Q: What does r2SCAN+rVV10 give for a Si adatom on Nb(100)?
A: The nearest-neighbor Nb distance at the lowest-energy site is 2.60 Å, the perpendicular height over the clean surface's highest atom, in the most favorable site is 1.28 Å, the Bader charge at the lowest-energy site is -1.10 e and the adatom local spin magnetic moment, magnitude, by Hirshfeld analysis at the energetically most favourable site is 0.00 μB.